Within DFT-HSE06, rhombohedral BeS3Te2Zn4 (R3m, No. 160) (biaxial ε∥ = +1%, (10-10) plane) is found to have a lowest optical phonon at the zone centre (negative if imaginary) of 35.85 cm⁻¹.
monoclinic AsSbSeTe2 (C2/m, No. 12) was studied in HSE06+D3(BJ), where its calculated smallest direct gap equals 0.309 eV and its hole mass (harmonic mean over directions) equals 0.064 m_e.
MgI2 (I-42d) was studied in HISS, where its calculated band gap equals 5.11 eV.
Within DFT-r2SCAN, rhombohedral Al4AsP2Sb (R3m, No. 160) (biaxial ε∥ = +3%, (0001) plane) is found to have a calculated band gap of 0.87 eV.
tetragonal AgGaMg2Te4 (I-42m, No. 121) was studied in DFT-PBEsol, where its volume equals 31.6 Å³ per atom.
D019 GeMn3 ([0001] axis strained uniaxially by -1.5%) was studied in DFT-r2SCAN, where its mean transverse strain equals 0.259 %.
monoclinic Hg3MgNiRh (C2/m, No. 12) was studied in DFT-PBEsol (remark: without LO-TO splitting), where its highest zone-center phonon frequency equals 307 cm⁻¹.
trigonal Ba2F6Zn (P-3m1, No. 164) ([0001] axis strained uniaxially by -0.75%) was studied in DFT-r2SCAN, where its energy relative to the unstrained cell equals 0.222 meV/atom and its uniaxial stress, positive in tension equals -0.657 GPa.
Within revPBE0, Cs2YSbTe4 (P2/m) is found to have a calculated smallest direct gap of 2.492 eV.
Within DFT (LDA), trigonal ordered Hg0.5Zn0.5S (P3m1, No. 156) (remark: doubtful: the gap is so narrow that the bands may be crossed or inverted) is found to have a calculated band gap of 0.09 eV.
Within DFT-r2SCAN, triclinic Se3SiTl2 (P-1, No. 2) (biaxial ε∥ = -2.4%, (001) plane) is found to have a calculated band gap of 1.70 eV. In the lab, unstrained Se3SiTl2 (phase not stated) shows a band gap of 2.1 eV.
trigonal Hf2PtSe8Sn (P3m1, No. 156) was studied in rVV10, where its volume equals 25.2 Å³ per atom.
monoclinic MnTaTe4 (P2/m, No. 10) was studied in rVV10, where its density of states within about 0.2 eV of the Fermi level equals 0.607 states/eV per atom, its spin polarisation near the Fermi level equals 7.75 %, its shear modulus (Hill average) equals 15.00 GPa, its Young's modulus (Hill average) equals 38.56 GPa, its largest spin moment on one atom equals 3.378 μB and its Poisson's ratio (Hill average) equals 0.286.
Within DFT-HSE06, KCd2InSe4 (I-42m) (+3% biaxial strain in the (001) plane) (remark: doubtful: it relaxed to a cell whose proportions differ from the given one's by over 8%) is found to have a lowest optical phonon at the zone centre (negative if imaginary) of 44.89 cm⁻¹.
Within evGW0@PBEsol, trigonal C6GeSi5 (P3m1, No. 156) is found to have a calculated smallest direct gap of 4.098 eV.
Cs2SnCl3I (I4mm) was studied in TASK, where its hole mass (harmonic mean over directions) equals 0.284 m_e.
Within DFT-PBEsol, tetragonal CuIn2PSe2 (I-4m2, No. 119) is found to have a shear modulus (Hill average) of 25.35 GPa, a Young's modulus (Hill average) of 67.20 GPa, an elastic constant C11 of 106.4 GPa, an elastic constant C12 of 33.60 GPa, an elastic constant C13 of 53.43 GPa and an elastic constant C33 of 83.72 GPa.
Within PET-OMAD-S (machine-learned potential), orthorhombic BeCd2Hg2S5 (Imm2, No. 44) is found to have a lowest optical phonon at the zone centre (negative if imaginary) of 16.31 cm⁻¹.
Within DFT-HSE06, tetragonal HgK2Se4Sn (I-42m, No. 121) is found to have a lowest optical phonon at the zone centre (negative if imaginary) of 38.76 cm⁻¹.
tetragonal Mg3ScY2 (P4/mmm, No. 123) was studied in DFT-PBEsol, where its formation energy equals -0.07 eV per atom.
tetragonal Nb2Zn (P4/nmm, No. 129) was studied in HSEsol, where its calculated band gap equals 0.00 eV.
Within HISS, Sc3Bi2 (R-3m) is found to have a volume of 27.1 Å³ per atom.
Within DFT-r2SCAN, rhombohedral AuLaPd2 (R-3m, No. 166) is found to have a density of 10.71 g/cm³, a mean distance to the nearest neighbour of 2.775 Å, a lattice constant a of 4.631 Å, a lattice constant c of 13.74 Å and a mean distance from the La site to its 2 nearest neighbours of 2.884 Å.
Within DFT-PBEsol, monoclinic As2BrClMg2S4 (Cm, No. 8) is found to have a hole mass (harmonic mean over directions) of 2.347 m_e, a shear modulus (Hill average) of 23.38 GPa, a Young's modulus (Hill average) of 57.03 GPa, a Poisson's ratio (Hill average) of 0.220 and a longitudinal speed of sound in a polycrystal of 4.330 km/s.